| Compound | Case | Theory | Remark | Result |
|---|---|---|---|---|
| clean (0001) surface of ruthenium | HfCl4 adsorbed on a full inhibitor layer of p-toluidine (bound by toluidine → C7H8N* + ½ H2; 1.9 per nm²), less one molecule per cell,, 1.57 nm² slab cell, gas phase at 10 Pa | transition-state theory on rev-vdW-DF2//r2SCAN+rVV10 | not checked against measurements; with estimated vibrations | lg θeq for molecular adsorption at 250 °C, with no reactions considered 0.0 |
| native-oxide model for ruthenium consisting of a disordered RuO₂ layer on Ru(0001) with 3.8 OH per square nanometre | reaction AlMe2(OiPr) → C5H12AlO* + H* (by C-H scission; AlMe2(OiPr) = isopropoxodimethylaluminium), surface cell area 1.57 nm² | r2SCAN+rVV10 | this method missed its lab check on barriers; a structure isn't fully relaxed; one patch of a glass that a learned potential made; other bonds change too; the reference surface relaxed to a lower form | ETS − E(separated reactants) -1.07 eV |
| OH-terminated amorphous Al₂O₃ (7.2 OH nm⁻²) | WOCl4 adsorbed on a full inhibitor layer of aniline (bound by aniline + OH* → C6H6N* + H2O; 4.5 per nm²), less one molecule per cell,, surface cell area 1.11 nm² | r2SCAN+rVV10 | not checked against measurements; one patch of a glass that a learned potential made; the slab has a lower form | molecular adsorption energy (negative if bound) -0.75 eV |
| OH-terminated amorphous HfO₂ (6.7 OH nm⁻²) | reaction OH* + OctSH → C8H17S* + H2O (OctSH = 1-octanethiol), 2.39 nm² slab cell, gas phase at 10 Pa | transition-state theory on rev-vdW-DF2//r2SCAN+rVV10 | not checked against measurements; one patch of a glass that a learned potential made | Arrhenius activation energy for product desorption into the gas phase at 250 °C 0.75 eV; common logarithm of k_des in s⁻¹ for the volatile product at 250 °C 9.5 |
| clean (0001) surface of cobalt | reaction [C3H9O3Si]* + HfCl4 → Cl* + [C3H9O3Si]HfCl3* at a full inhibitor layer of trimethoxy(propyl)silane (bound by Si(nPr)(OMe)3 → SiC6H15O3* + ½ H2; 1.4 per nm²), less one molecule per cell,, 1.47 nm² slab cell, gas phase at 10 Pa | transition-state theory on rev-vdW-DF2//r2SCAN+rVV10 | not checked against measurements; a higher saddle may lie on the way; from a constrained structure, not a true saddle; with estimated vibrations | Arrhenius activation energy referenced to the adsorbed state at 250 °C 0.03 eV; log10 of the rate constant from the adsorbed state in s⁻¹ at 250 °C 12.9; lg(k_rev/s⁻¹), T = 250 °C 8.5; log10 of the reaction probability at 250 °C 0.0 |
| bare Cu(110) | reaction Ru(EtCp)2 → C14H17Ru* + H* (by C-H scission; Ru(EtCp)2 = bis(ethylcyclopentadienyl)ruthenium), 1.08 nm² cell | r2SCAN+rVV10 | this method missed its lab check on barriers | ETS − E(separated reactants) -0.43 eV |
| bare W(110) | H2 adsorbed on a full inhibitor layer of trimethoxy(phenyl)silane (bound by SiPh(OMe)3 → SiC9H13O3* + ½ H2; 1.3 per nm²), 1.48 nm² cell | RPBE//r2SCAN+rVV10 | r2SCAN+rVV10 missed its lab check on layers' densities and losses; some of the layer's molecules broke further as it was packed | molecular adsorption energy (negative if bound) 0.04 eV |
| dimerized Si(100)-(2×1) slab bearing one OH per dimer along one side of the row and one H per dimer along the other | reaction O-H* + HfCp(NMe2)3 → O-Hf(C5H5)(NMe2)2* + HNMe2 (HfCp(NMe2)3 = (cyclopentadienyl)tris(dimethylamido)hafnium), 1.18 nm² slab cell, gas phase at 10 Pa | transition-state theory on ωB97M-V//r2SCAN+rVV10 | r2SCAN+rVV10 missed its lab check on sticking probabilities | base-10 logarithm of the per-site net rate in s⁻¹ at 150 °C, assuming no competing reactions 4.1; base-10 logarithm of the per-site net rate in s⁻¹ at 250 °C, assuming no competing reactions 4.1; base-10 logarithm of the per-site net rate in s⁻¹ at 350 °C, assuming no competing reactions 3.8; base-10 logarithm of the per-site net rate in s⁻¹ at 450 °C, assuming no competing reactions 3.2 |
| TiN(111) surface with a full O monolayer at bulk-continuation N sites, one in three O present as O-H | tetrakis(dimethylamido)hafnium adsorbed on a full inhibitor layer of 3-hexyne (bound by hexyne + H* → C6H11*; 3.1 per nm²), less one molecule per cell,, surface cell area 1.62 nm² | transition-state theory on optB88-vdW//r2SCAN+rVV10 | not checked against measurements; with estimated vibrations | 150 °C rate constant for desorption as the intact molecule, as log10(k/s⁻¹) 10.5; 250 °C rate constant for desorption as the intact molecule, as log10(k/s⁻¹) 12.2 |
| bare Cu(111) versus AlN(0001), with NH₂ on three in four of the top Al atoms and NH₃ on the rest | initial uptake of tetraisopropoxohafnium with no inhibitor, precursor pressure at the surface 10 Pa | transition-state theory on optB88-vdW//r2SCAN+rVV10 (no better than guessing on published processes) | r2SCAN+rVV10 missed its lab check on sticking probabilities; first steps on ideal surfaces, not a film's selectivity; this approach missed its lab check on selectivity; uptake on AlN may be too low; uptake on Cu(111) may be too high | log10 of the Cu(111)/AlN uptake rate ratio at 250 °C 3.6; log10 of the Cu(111)/AlN uptake rate ratio at 350 °C 3.8 |
| clean (110) surface of molybdenum | MoF6 adsorbed on a full inhibitor layer of bis(dimethylamino)dimethylsilane (bound by SiMe2(NMe2)2 → SiC6H17N2* + ½ H2; 2.0 per nm²), surface cell area 1.54 nm² | r2SCAN+rVV10 | not checked against measurements; the adsorbed precursor is ionized, so this holds only at about one per cell | molecular adsorption energy (negative if bound) -2.65 eV |
| dimerized Ge(100)-(2×1) surface saturated with one H atom per dimer atom | reaction Ge-H* + B2H6 → Ge-B2H5* + H2, surface cell area 1.28 nm² | HSE06-D3(BJ)//r2SCAN+rVV10 | r2SCAN+rVV10 missed its lab check on barriers; a higher saddle may lie on the way; other bonds change too; the saddle may be that of another motion | Ea from the adsorbed state 1.27 eV; ETS − E(separated reactants) 0.99 eV |